Computed values

When cubic Pb1 Pd1 Ti6 [Pm-3, no. 200] is calculated with LAK (remark: doubtful: it includes the strain energy of another functional's geometry), the E_form is -0.1 eV/atom.

When tetragonal Al2 La1 Sb1 [P4/mmm, no. 123] is calculated with PBEsol, the density of electronic states g(E) within roughly 0.2 eV on either side of the Fermi level is 0.490 states/eV per atom, the G_Hill is 35.93 GPa, the Young's modulus (Voigt–Reuss–Hill average) is 91.18 GPa, the elastic stiffness c11 is 101.2 GPa, the elastic stiffness c12 is 62.19 GPa and the elastic stiffness c13 is 41.46 GPa.

When hexagonal Au1 Ba1 Sn1 [P6_3/mmc, no. 194] (-0.75% biaxial strain in the (11-20) plane) is calculated with PET-MAD-S 1.6 (machine-learned potential) (remark: without LO-TO splitting), the top zone-centre optical mode is 145 cm⁻¹.

When trigonal C6 Hf2 Ta3 V1 [P3m1, no. 156] is calculated with PET-OMAD-S (machine-learned potential), the lowest zone-center optical phonon frequency (negative if imaginary) is 75.44 cm⁻¹.